Calculated properties

r2SCAN+rVV10 predicts that the reaction O-H* + HfI4 → O-HfI3* + HI on amorphous WO$_3$ with 4.1 × 10¹⁴ OH/cm² (model of W native oxide) (1.46 nm² supercell) (remark: one patch of a glass that a learned potential made) has a H–I separation at the saddle point for the bond that forms of 1.70 Å, a Hf–O separation at the saddle point for the bond that forms of 2.15 Å, a d$_{TS}$(O–H) of the bond cleaved in the reaction of 1.52 Å, a d$_{TS}$(Hf–I) of the bond cleaved in the reaction of 3.17 Å, a lower limit of the transition-state imaginary frequency of 147 cm^-1 and a ΔE$_{ZPE}$ of the transition state with respect to the isolated reactants of -0.12 eV. r2SCAN+rVV10 gives the reaction N-H* + EtI → N-C2H5* + HI (EtI = iodoethane) on NH$_2$/NH-terminated amorphous Si$_3$N$_4$ (4.3 NH$_2$/nm², 4.3 NH/nm²) (1.16 nm² supercell) (remark: one patch of a glass that a learned potential made; the slab has a lower form) a H–I separation at the saddle point for the bond that forms of 2.98 Å, a C–N separation at the saddle point for the bond that forms of 2.20 Å, a d$_{TS}$(N–H) of the bond cleaved in the reaction of 1.01 Å, a d$_{TS}$(C–I) of the bond cleaved in the reaction of 2.81 Å, a lower limit of the transition-state imaginary frequency of 341 cm^-1 and a ΔE$_{ZPE}$ of the transition state with respect to the isolated reactants of 0.01 eV.